Cl-Si(100) (2×1, singly terminated dimer atoms) relative to a-SiO2 at a surface OH coverage of 4.1 nm⁻², initial uptake of tetrakis(ethylmethylamido)hafnium with no inhibitor, P_prec = 10 Pa by transition-state theory on optB88-vdW//r²SCAN+rVV10 (no better than guessing on published processes) (remark: r2SCAN+rVV10 missed its lab check on sticking probabilities; first steps on ideal surfaces, not a film's selectivity; one patch of a glass that a learned potential made; the limits are for a further step that takes 1 s or no time; the slab has a lower form; this approach missed its lab check on selectivity; uptake on Cl-terminated Si is rough; uptake on SiO2 may be too high) => lower-bound log10 uptake selectivity (rate on Cl-terminated Si over rate on SiO2) at 150 °C -37.5, lower-bound log10 uptake selectivity (rate on Cl-terminated Si over rate on SiO2) at 250 °C -34.5, lower-bound log10 uptake selectivity (rate on Cl-terminated Si over rate on SiO2) at 350 °C -32.7, upper bound on log10 of the ratio of the uptake rate on Cl-terminated Si to that on SiO2 at 150 °C -13.5, upper bound on log10 of the ratio of the uptake rate on Cl-terminated Si to that on SiO2 at 250 °C -12.6, upper bound on log10 of the ratio of the uptake rate on Cl-terminated Si to that on SiO2 at 350 °C -12.0